First-principles data

Calculations on ErP (Fm-3m, No. 225) with r²SCAN yield a V/N of 22 A^3/atom.
Calculations on a (100) slab of Sr<sub>2</sub>CoZnN (P4/mmm, No. 123) (SrZn termination above SrCoN and, on the other side, SrCoN termination above SrZn) with r²SCAN yield an averaged surface energy E<sub>surf</sub> of 0.70 J/m2 and a half the trace of the mean surface stress tensor (tensile positive) of 0.6 N/m.
With HSE06, we obtain for Vac<sub>Y</sub> in Y<sub>4</sub>C<sub>7</sub> (P2<sub>1</sub>/c, No. 14) (Wyckoff position 4e at (0.12, 0.04, 0.38)) an E(0/−) - E<sub>VBM</sub> of 0.00 eV, an E<sub>CBM</sub> - E(0/−) of 1.18 eV, an E(−/2−) - E<sub>VBM</sub> of 0.03 eV, an E<sub>CBM</sub> - E(−/2−) of 1.15 eV, an E(2−/3−) - E<sub>VBM</sub> of 0.07 eV and an E<sub>CBM</sub> - E(2−/3−) of 1.11 eV.
With r2SCAN with HSE06 band edges, we obtain for Al<sub>Zn</sub> in Zn<sub>3</sub>Se<sub>2</sub>S (Cc, No. 9) (Wyckoff 4a (0.0, 0.24, 0.51), at the chemical potential limit that most favors the defect) a formation energy with the Fermi level at midgap of -0.14 eV.
With r2SCAN with HSE06 band edges, we obtain for Vac<sub>Si</sub> in zincblende GeSi (F-43m, No. 216) an E(−/2−) - E<sub>VBM</sub> of 0.60 eV and an E<sub>CBM</sub> - E(−/2−) of 0.50 eV.
With r²SCAN, we obtain for an isolated Ge solute atom in CsCl-type RuSi (Pm-3m, No. 221) (remark: it replaces Si) a solution energy at the solubility limit of 0.25 eV and a solute relaxation volume of 2.6 Å³ per solute atom.
With HSE06, we obtain for Sn<sub>Ga</sub>–Sn<sub>Ga</sub> in InGaZnO<sub>4</sub> (P2/m, No. 10) (ordered alloy) (remark: shallow levels aren't counted) a charge state with the lowest formation energy at every E<sub>F</sub> in the gap of 2 e.
With HSE06, we obtain for C<sub>i</sub>–Sn<sub>C</sub> in diamond (C) (remark: Sn_C–C_i(+1) may not be converged; shallow levels aren't counted) an upper limit of the stable charge-state range of 1 e.
With HSE06, we obtain for H<sub>i</sub> in MgBeSe<sub>2</sub> (I-42d, No. 122) an E(+/−) - E<sub>VBM</sub> of 1.73 eV and an E<sub>CBM</sub> - E(+/−) of 1.92 eV.
Calculations on a (100) slab of LaCuOSe (P4/nmm, No. 129) (LaCuOSe termination above LaCuOSe, from the bulk band edges) with HSE06 yield an E<sub>vac</sub> − E<sub>CBM</sub> of 1.5 eV.
Calculations on Cl<sub>S</sub> in marcasite FeS<sub>2</sub> with r2SCAN with HSE06 band edges yield a no-phonon line energy for hole trapping by the defect in charge state 0 of 1.14 eV, a Franck–Condon shift for hole capture at charge 0 of 0.16 eV, an average vibrational quantum for hole capture by a center of charge 0 of 39 meV, a lower bound on the Huang–Rhys factor S for hole capture in charge state 0 of 4.1, a classical NMP hole-capture barrier (initial charge state 0) of 1.50 eV and a PL peak position for radiative hole capture by the 0 charge state of 0.98 eV.
Calculations on a (111) slab of Ba<sub>2</sub>SrSnSe<sub>4</sub> (P2/m, No. 10) (Ba<sub>2</sub>SrSnSe<sub>4</sub> termination above Ba<sub>2</sub>SrSnSe<sub>4</sub>, from the bulk band edges) with HSE06 yield an E<sub>vac</sub> − E<sub>CBM</sub> of 1.9 eV.